First-principles data

Crystal	Symmetry	System	Functional	Remark	Average electron effective mass [m₀]
C₃₀H₃₆Br₂N₂O₄	P-1, triclinic	-	TM	doubtful	4.17
C₆H₄BrNO₃	P2₁/c, monoclinic	-	HSE06+D3	-	2.71
carbon diselenide (CSe₂)	P4₂/mnm, tetragonal	at 4 GPa	r²SCAN+D3(BJ)	-	0.60
ScGa5B2N8	P3m1	-	PBEsol	-	0.86